First-principles data

Q: What does r²SCAN give for hexagonal Mn2CrSe3 (P63/mcm, #193)?
A: The maximum atomic magnetic moment μ_max is 4.36 Bohr magnetons, the saturation magnetisation μ_0M_s is 0.40 T and the energy advantage of parallel spin alignment over the best alternative arrangement is -103 meV per magnetic atom.

Q: What does r²SCAN give for monoclinic CoNi3Ge3Sb (Pm, #6) (no spin)?
A: The bulk elastic modulus is 138 GPa.

Task: estimate the r²SCAN result for tetragonal KRuP (P4/nmm, #129).
Answer: ΔEf -0.67 eV per atom

Q: What does r²SCAN give for BaY2F8 (C2/m)?
A: The calculated Eg (direct) is 8.08 eV.